## KCuMnSe2 (I-4m2)
r²SCAN+rVV10 results
splitting between the top two valence bands at the VBM: 0.31 eV
smallest splitting between the lowest and next conduction bands near the conduction band minimum: 0.25 eV
minimum VB1–VB2 splitting over states near the VBM: 0.17 eV